First-principles data

Crystal	Space group	Functional	Bulk modulus [GPa]
Cu2S2Se2SnZn	C2	SevenNet-l3i5 (machine-learned potential)	62
RbHg4P2Bi	R-3m	PBEsol	37
AlGa3In4Sb8	P-4m2	PBEsol	46
Mg4SSeTe2	Amm2	PBEsol	43
BeCd2Se8Zn5	R3m	PBEsol	62
Ga3BN2P2	P3m1	PBEsol	135
Ag2CaCu2Si4Sr	C222	PBEsol	92
Cd2Pd6Pt3Tl	C2/m	PBEsol	184
MgCd2Zn3O6	R3	PET-OMat-S (machine-learned potential)	107
Cu4MgTl	F-43m	PBEsol	109
FeMgNNi2	P4/mmm	SevenNet-l3i5 (machine-learned potential)	145
Al2Si2SO5	Cm	PBEsol	135